Simulation summary

According to r2SCAN ΔSCF on r2SCAN+rVV10 geometries, a C atom (in C6H18N3O3Zr; bonded to 3 H and N; one of 5 alike) of the adsorbed product of the step O-Zr(NMe2)3* + O3 → O-Zr(NMe2)2(NMeCH2-OOOH)* (earlier: Zr(NMe2)4 binds at O-H and loses NMe2 as HNMe2) on OH-terminated m-ZrO<sub>2</sub>(-111) (4.5 bridging OH nm⁻²) (surface coverage 0.75 nm⁻²) (remark: not checked against measurements; the product may have lower forms) has a C 1s CLS (reference: C coordinated to 3 H and 1 N in a free Zr(NMe2)4 molecule) of -0.53 eV, a C 1s core-level shift in the initial-state approximation, referenced to C with 3 H and one N as bonded neighbors in gaseous Zr[N(CH3)2]4 of 0.33 eV and a final-state (screening) part of the C 1s shift (relative to C bonded to 3 H and N in gaseous Zr(NMe2)4) of -0.86 eV.

At the r2SCAN-D4//ωB97X-D3(BJ) level, the gas-phase dissociative electron attachment e⁻ + Mo(NtBu)2Me2 → Mo(NtBu)2Me⁻ + CH3 (remark: not checked against measurements; a ground state's spin is unsure) shows a thermochemical reaction threshold ΔE(0 K) of 1.87 eV.

According to r2SCAN+rVV10, one triplet O2 molecule in compacted amorphous SiO<sub>2</sub> (at one cell's bottleneck, in a ring of 10 Si and 10 O atoms, centred 1.96 Å from the nearest atom of the undisturbed glass, closest contact O to O 2.38 Å, at the transition state) (remark: the glass is a bond-switching model; the search can miss sites where the gas takes an electron or reacts) has a net charge of the molecule from Bader analysis of -0.05 e, a molecular spin moment ratio μ<sub>mol</sub>/μ<sub>free</sub> of 0.98, an intramolecular bond length of 1.225 Å, a maximum atomic displacement of the glass of 0.49 Å and a distortion energy of the glass matrix of 0.44 eV.

According to ωB97M-V//PBE0-D3(BJ), the gas-phase reaction Ta(CF3)F4 → TaF4 + CF3 has an enthalpy of bond dissociation at 298 K of 258.4 kJ mol⁻¹, a Δ<sub>r</sub>G (298 K, 1 bar) of 207 kJ mol⁻¹, a Δ<sub>r</sub>G (500 K, 1 bar) of 170 kJ mol⁻¹ and a Δ<sub>r</sub>G (700 K, 1 bar) of 135 kJ mol⁻¹.